Computed values

Task: estimate the PBEsol on r2SCAN geometries result for an additional Ni atom in organosilicate glass (SiCOH) with a 25% fraction of CH2 bridging groups (Fermi level in the centre of the gap) (remark: not checked against measurements; the glass is a bond-switching model).
Answer: lowest-energy charge state 0.00 e

Task: estimate the r2SCAN result for O_i point defect near the interface of a-Al2O3 on a-In3GaZn2O8 (2.3 Å into amorphous Al2O3 from interface 1, bonded to 2 O at charge +2 and to 1 Al + 1 In + 1 Zn at charge -2) (remark: one site in one model; a metastable level in HSE06; the glass itself may hold the carrier; its depth differs with its charge; the same calculation in HSE06 missed its lab check).
Answer: trap energy ET − EV for the -1/-2 transition, with respect to the a-In3GaZn2O8 valence band 1.01 eV

Q: What does r2SCAN with a full core hole give for an O atom (neighbours In at 1.99 Å (which has 5 O), In at 2.07 Å (5 O), In at 2.11 Å (5 O)) in amorphous In-Zn oxide (In:Zn = 5:1) (defect-free, quenched sample 2, 1 eV broadening, energy scale calibrated to ZnO's measured peak) (remark: such values missed their lab check; a learned potential made the glass)?
A: The energy of the 5th of 5 peaks in the oxygen K-edge X-ray absorption spectrum is 544.9 eV.

Task: estimate the RPBE on rescaled r2SCAN geometries result for a freestanding 0.71 nm thick membrane with (111) surface orientation, made of Au (gold) in Fm-3m (slab of 3 atomic layers, ordered F adlayer (6.8 atoms/nm²) on the top surface, 300 K, transport along [1-21]) (remark: not checked against measurements).
Answer: width-normalised ballistic conductance for a chemical potential shift of -0.2 eV 6.39 G₀/nm, width-normalised ballistic conductance for a chemical potential shift of -0.1 eV 6.51 G₀/nm, width-normalised ballistic conductance for a chemical potential shift of +0.1 eV 6.61 G₀/nm and width-normalised ballistic conductance for a chemical potential shift of +0.2 eV 6.64 G₀/nm